DFT results

Zr3S2Te2Se2 (P1) / HSE06+D3(BJ) / calculated Eg 0.65 eV
CsLaSnF6 (P321) / vdW-DF-cx (remark: doubtful) / orientationally averaged effective hole mass (harmonic average) 2.977 mₑ
FePt3 (P4/mmm), Na_Fe center, 1 out of 8 / r2SCAN / lattice parameter along the a axis 3.906 Å / lattice parameter c 3.861 Å / average bond length at the dopant site (12 nearest neighbors) 2.793 Å / volume change per atom 0.527 %
Ru3CoAl4 (P4/mmm), Pt substituting for Co, 1 in 4 / PBEsol / substitution energy -1.15 eV
Ta2NiRh3 (C2) / LDA / mean density of states in a window of roughly ±0.4 eV centred on EF 1.006 states/eV per atom
Ti3CuZn2 (P4/mmm), (110) face, 3.9 Å thick film / r2SCAN / ⟨dNN⟩ 2.563 Å / extent of the slab's atomic coordinates along the surface normal 1.919 Å / closest atom–atom distance 2.482 Å
ordered Ba0.25Ca0.75Pd2 (P3m1), La_Ca center (next to 4 Ca and 12 Pd), 1 out of 9 / HSEsol / mean density of states in a window of roughly ±0.4 eV centred on EF 0.255 states/eV per atom
Hf2CN (P4/nmm), (100) surface, 6.4 Å film / HSE06 / E_vac − EF 3.10 eV
cubic perovskite BaNbO3 (Pm-3m), Sb_Nb center, 1 out of 8 / PBEsol+DMFT / max. long-lived d moment (PM state) 0.381 μ_B / largest instantaneous d-shell magnetic moment 1.504 μ_B
Sr3Nb4O12 (Im-3), Ta_Nb center, 1 out of 8 / vdW-DF2 / substitution energy -0.41 eV
anti-CdI2-type Ti2O (P-3m1) / LDA / mean density of states in a window of roughly ±0.4 eV centred on EF 0.432 states/eV per atom
LaPdGe2, (001) thin film, thickness ≈ 9 Å / r2SCAN-L / E_vac − EF 3.78 eV
MgCdCuZn3O6 (P3) / r2SCAN / calculated Eg 0.00 eV
Sc2Ni3Zn (P6_3/mmc) / PBEsol / mean density of states in a window of roughly ±0.4 eV centred on EF 0.652 states/eV per atom
NiAl3 (Pnma), (001) face, 4.8 Å thick film / PBEsol / surface formation energy 1.32 J/m2
Sr3YAu4Al4 (Pm) / r2SCAN / mean density of states in a window of roughly ±0.4 eV centred on EF 0.503 states/eV per atom / enthalpy of mixing ΔH_mix from the Pnma end members SrAuAl and YAuAl 26.48 meV atom⁻¹
Sc2InAlN4 (P4/mmm), (110) face, 6.7 Å thick film / PBEsol / surface formation energy 1.03 J/m2
Ba2YAuO6 (Fm-3m), neutral Y vacancy, 40-atom cell, from the pure elements / HSE06 (remark: doubtful: it includes the strain energy of another functional's geometry) / E_f 13.99 eV
EuHgPb (P6_3mc), (10-10) face, 8.6 Å thick film / HSEsol / mean density of states in a window of roughly ±0.2 eV centred on EF 0.430 states/eV per atom / spin polarization near EF 40.49 % / largest local spin magnetic moment μ_spin 7.026 μ_B
Sc2InS (R3m), (11-20) face, 8.8 Å thick film / HSE06 / mean density of states in a window of roughly ±0.2 eV centred on EF 0.510 states/eV per atom
Sc6InAlN8 (P-42m) / HSE06 / calculated widest gap in the density of states around EF 3.370 eV / calculated HOMO-LUMO gap 3.370 eV
Ca4Ir (I4_1/amd), (001) face, 4.0 Å thick film / PET-MAD-S 1.6 (machine-learned potential) / surface formation energy 0.50 J/m2
BaPbAl4O8 (Pm) / PBEsol / formation energy -2.84 eV/atom
MgNiO3 (R-3), (0001) face, 18.0 Å thick film / rVV10 (remark: doubtful: the cell may not be fully relaxed) / ionization energy 7.04 eV